At the DFT (PBEsol) level, Ti₂FeS₂Se₂ (space group C2/m) shows a bulk modulus K of 118 GPa.
According to DFT (PBE), SnSi₂Ge₃ (space group I4̄m2) has a bulk modulus K of 63 GPa.
At the PET-MAD-S 1.6 (machine-learned potential) level, Be₆Te₅S (space group Cm) shows a bulk modulus K of 61 GPa.
At the DFT (PBEsol) level, ordered Ta₀.₅Nb₀.₅WSi₄ (space group Cmm2) shows a bulk modulus K of 210 GPa.
At the PET-OMAD-S+D3(BJ) (machine-learned potential) level, ZrHf₂S₄Te₂ (space group C2/m) shows a bulk modulus K of 40 GPa.
At the MACE-MPA-0 (machine-learned potential) level, ordered Zr₀.₂₅Hf₀.₇₅N (space group C2/m) shows a bulk modulus K of 271 GPa.
At the SevenNet-l3i5 (machine-learned potential) level, W₂MoO₉ (space group Cmmm) shows a bulk modulus K of 157 GPa.
At the PET-OMat-S (machine-learned potential) level, Nb₂Hf₂C₂PN (space group I4/mmm) shows a bulk modulus K of 229 GPa.
At the PET-OMat-S (machine-learned potential) level, Al₃GaB₂AsP₅ (space group Cm) shows a bulk modulus K of 94 GPa.
According to PET-OMat-S (machine-learned potential), ordered Mg₂Si₀.₂₅Ge₀.₇₅ (space group Pm3̄m) has a bulk modulus K of 56 GPa.
According to PET-MAD-S 1.6 (machine-learned potential), Al₆CuRu₂ (space group C2/m) has a bulk modulus K of 142 GPa.
According to rigid-ion Morse (force field), ordered Sn₀.₅Ge₀.₅O₂ (space group Cmmm) has a bulk modulus K of 247 GPa.